Computed values

At the DFT-r2SCAN level, the (112) surface of V5Ge2B (space group I4/mcm) shows a WF of 4.27 eV. At the r2SCAN+rVV10 level, the (132) Zr₃Ag₄Zn₂ surface (space group Cccm, orthorhombic) shows a WF of 4.08 eV. According to DFT-r2SCAN, the (001) NiPtGe₂ surface (space group P2₁/m, monoclinic) (non-spin-polarized) has a WF of 4.58 eV. According to DFT-r2SCAN, the (010) surface of LaNi2In2 (space group C2/m) (no spin) has a WF of 3.90 eV. At the DFT-r2SCAN level, the (10-10) CuAs surface (space group P6₃/mmc, hexagonal) shows a WF of 4.78 eV. According to r2SCAN+rVV10, the (100) Rb₂PtSb surface (space group Cmcm, orthorhombic) has a WF of 1.22 eV. According to r2SCAN+rVV10, the (210) ScPtGe surface (space group Pnma, orthorhombic) has a WF of 3.98 eV. At the DFT-r2SCAN level, the (110) surface of Sc3SnB (space group Pm-3m) shows a WF of 2.48 eV. According to DFT-r2SCAN, the (100) La₂Zr₃Si₄ surface (space group P2₁/c, monoclinic) has a WF of 3.86 eV. According to DFT-r2SCAN, the (20-3) Hf₅O₂N₅ surface (space group C2/m, monoclinic) has a WF of 4.09 eV. According to DFT-r2SCAN, the (0001) surface of Fe3Pt (space group P63/mmc) has a WF of 5.00 eV. According to DFT-r2SCAN, the (013) MoMn₂B₄ surface (space group Immm, orthorhombic) has a WF of 3.96 eV. According to r2SCAN+rVV10, the (501) In₄Te surface (space group I4/m, tetragonal) has a WF of 4.35 eV. At the DFT-r2SCAN level, the (110) MnPt₈ surface (space group I4/mmm, tetragonal) shows a WF of 5.55 eV. According to DFT-r2SCAN, the (201) surface of TmNiGe (space group Pnma) (no spin) has a WF of 3.61 eV. At the DFT-r2SCAN level, the (112) Ta₄NiAl surface (space group P4/mcc, tetragonal) (non-spin-polarized) shows a WF of 4.32 eV. At the r2SCAN+rVV10 level, the (11-2) facet of barium superoxide (Ba(O₂)₂) (space group C2/c, monoclinic) shows a WF of 4.72 eV. At the DFT-r2SCAN level, the (131) MnNi₅ surface (space group Cmmm, orthorhombic) shows a WF of 4.77 eV. At the DFT-r2SCAN level, the (110) V₃P surface (space group P4₂/n, tetragonal) shows a WF of 3.61 eV. According to r2SCAN+rVV10, the (01-11) CaGa₂H₂ surface (space group P-3m1, trigonal) has a WF of 4.01 eV. At the DFT-r2SCAN level, the (011) Fe₂NiB surface (space group Pnma, orthorhombic) shows a WF of 4.65 eV. According to DFT-r2SCAN, the (11-3) Fe₂Pd₅ surface (space group C2/c, monoclinic) has a WF of 4.71 eV. At the r2SCAN+rVV10 level, the (130) Ag₃Te₂S surface (space group Cmcm, orthorhombic) shows a WF of 5.29 eV. According to DFT-r2SCAN, the (10-10) surface of Hf2TaMn3 (space group P63/mmc) has a WF of 3.83 eV. According to DFT-r2SCAN, the (013) DyFe₅B₂ surface (space group Immm, orthorhombic) has a WF of 3.79 eV. According to DFT-r2SCAN, the (010) surface of PrAu2In4 (space group Pnma) has a WF of 3.98 eV. According to DFT-PBEsol, the (100) BaCuSn₂ surface (space group Cmcm, orthorhombic) has a WF of 3.32 eV. At the DFT-PBEsol level, the (10-13) hexagonal magnesium diboride surface shows a WF of 4.40 eV. At the DFT-r2SCAN level, the (20-21) NiAs-type manganese antimonide surface shows a WF of 4.36 eV. At the DFT-r2SCAN level, the (314) Hf₄MoIr₃ surface (space group I4/mmm, tetragonal) shows a WF of 3.74 eV. At the DFT-r2SCAN level, the (110) Mg₂MnPd₆ surface (space group P4₂/mnm, tetragonal) shows a WF of 4.44 eV. According to DFT-r2SCAN, the (001) Ni₃PdSi₄ surface (space group P2₁/m, monoclinic) (non-spin-polarized) has a WF of 4.69 eV.